Crystal & Space group & Theory & Result \\
\hline
LaNiRhSb2 & P4/nmm & r2SCAN meta-GGA & nearest-neighbour bond length d(Ni–Sb) 2.51 Å; nearest-neighbour bond length d(Rh–Sb) 2.66 Å; nearest-neighbour bond length d(La–Rh) 3.38 Å \\
RbZnPO$_{4}$ & P2$_{1}$, monoclinic & r2SCAN meta-GGA & nearest-neighbour bond length d(P–O) 1.53 Å; nearest-neighbour bond length d(Zn–O) 1.92 Å; nearest-neighbour bond length d(Rb–O) 2.83 Å \\
Na2In2SeS3 & C2 & r2SCAN+rVV10 & nearest-neighbour bond length d(In–S) 2.46 Å; nearest-neighbour bond length d(In–Se) 2.58 Å; nearest-neighbour bond length d(Na–S) 2.75 Å \\
C$_{3}$H$_{14}$N$_{2}$O$_{11}$S$_{2}$U & P2/c, monoclinic & r2SCAN+rVV10 & nearest-neighbour bond length d(H–O) 0.99 Å; nearest-neighbour bond length d(N–H) 1.02 Å; nearest-neighbour bond length d(H–C) 1.09 Å; nearest-neighbour bond length d(O–S) 1.46 Å; nearest-neighbour bond length d(U–O) 1.77 Å \\
Ba$_{4}$Rh$_{3}$O$_{10}$ & P2$_{1}$/c, monoclinic & r2SCAN meta-GGA & nearest-neighbour bond length d(Rh–O) 1.92 Å; nearest-neighbour bond length d(Ba–O) 2.61 Å \\
Cu$_{5}$Al & Amm2, orthorhombic & r2SCAN meta-GGA & smallest copper–copper separation d$_{min}$ 2.52 Å; nearest-neighbour bond length d(Cu–Al) 2.55 Å \\
C22H30NiS4 & P-1 & r2SCAN+rVV10 & nearest-neighbour bond length d(C–H) 1.08 Å; smallest carbon–carbon separation d$_{min}$ 1.39 Å; nearest-neighbour bond length d(C–S) 1.82 Å; nearest-neighbour bond length d(Ni–S) 2.15 Å \\
LaNi$_{6}$In$_{6}$ & Immm, orthorhombic & r2SCAN meta-GGA & smallest nickel–nickel separation d$_{min}$ 2.64 Å; nearest-neighbour bond length d(Ni–In) 2.67 Å; nearest-neighbour bond length d(La–In) 3.02 Å \\
SrAlI & R3m, rhombohedral & r2SCAN+rVV10 & smallest aluminum–aluminum separation d$_{min}$ 2.63 Å; nearest-neighbour bond length d(Sr–I) 3.26 Å \\
CsHg$_{5}$Cl$_{11}$ & C2/m, monoclinic & r2SCAN+rVV10 & nearest-neighbour bond length d(Hg–Cl) 2.32 Å; nearest-neighbour bond length d(Cs–Cl) 3.31 Å \\
Bi$_{2}$(AsO$_{5}$)(OH) & Cm, monoclinic & r2SCAN meta-GGA & nearest-neighbour bond length d(H–O) 0.97 Å; nearest-neighbour bond length d(As–O) 1.71 Å; nearest-neighbour bond length d(Bi–O) 2.21 Å \\
C$_{4}$H$_{6}$CuN$_{8}$ & P2$_{1}$/c, monoclinic & r2SCAN+rVV10 & nearest-neighbour bond length d(N–H) 1.02 Å; nearest-neighbour bond length d(C–N) 1.17 Å; nearest-neighbour bond length d(Cu–N) 1.98 Å \\